formula & symmetry & theory & result & observed \\
\hline
Zr7Ga4C5 & P-3m1 & r2SCAN & density 6.52 g/cm³; energy above competing phases 76 meV/atom; cohesive energy 6.37 eV/atom; states at Fermi level 0.22 per eV per atom & - \\
Ba4IrPb12 & Im-3m & PBEsol & density 10.30 g/cm³; energy above competing phases 53 meV/atom; states at Fermi level 0.51 per eV per atom & - \\
La10Mg5Ga2Ge3O29 & P1 & r²SCAN+U & density 6.54 g/cm³; energy above competing phases 33 meV/atom & - \\
Hf2Sb & Pnnm & r2SCAN & density 11.84 g/cm³; energy above competing phases -7 meV/atom; cohesive energy 5.61 eV/atom; states at Fermi level 0.53 per eV per atom & - \\
T′-La2CuO4 & I4/mmm & r²SCAN+U & density 6.68 g/cm³; energy above competing phases -20 meV/atom & La2CuO4 (Cmce): density 7.03 g/cm³ (single crystal, annealed in N2) \\
Hf3S4 & P63/m & r2SCAN & density 7.25 g/cm³; energy above competing phases 63 meV/atom; cohesive energy 6.10 eV/atom; states at Fermi level 0.20 per eV per atom & - \\
BaPt4P6 & C2/c & r2SCAN & density 9.39 g/cm³; energy above competing phases 3 meV/atom; cohesive energy 5.01 eV/atom & - \\
Ni2RhSb2Te2 & P-3m1 & r2SCAN & density 8.00 g/cm³; energy above competing phases 28 meV/atom; cohesive energy 3.81 eV/atom; states at Fermi level 0.32 per eV per atom & - \\
LaRuSi3 & I4mm & r2SCAN & density 5.94 g/cm³; energy above competing phases 4 meV/atom; cohesive energy 5.58 eV/atom; states at Fermi level 0.37 per eV per atom & - \\
Ni2Ga2Si & P3m1 & revTPSS & density 7.28 g/cm³; states at Fermi level 0.23 per eV per atom & - \\
layered trirutile LiNbMoO6 & - & r²SCAN+rVV10 & density 4.86 g/cm³; energy above competing phases -4 meV/atom; cohesive energy 6.02 eV/atom & - \\
Ti4N3 & I4/mmm & r2SCAN & density 5.15 g/cm³; energy above competing phases 42 meV/atom; cohesive energy 6.46 eV/atom; states at Fermi level 0.52 per eV per atom & - \\
delafossite CuGaO2 & R-3m & r2SCAN & density 6.30 g/cm³; energy above competing phases -12 meV/atom; cohesive energy 4.61 eV/atom & density 6.034 g/cm³ (X-ray) \\
La2BN3 & P21/c & r2SCAN & density 6.30 g/cm³; cohesive energy 6.20 eV/atom & - \\
YIn(CN2)2 & Pbcn & r2SCAN & density 3.51 g/cm³; energy above competing phases 97 meV/atom; cohesive energy 5.68 eV/atom & - \\
Ta5C3N3 & Cmcm & r2SCAN & density 12.72 g/cm³; energy above competing phases 125 meV/atom; cohesive energy 7.83 eV/atom; states at Fermi level 0.25 per eV per atom & - \\